## Sc3Pd2Al3Si (space group P-62m), (10-10) surface, 12.2 Å film
DFT (PBEsol) results
near-Fermi-level density of states (DOS, window half-width ≈ 0.2 eV): 0.524 states/eV per atom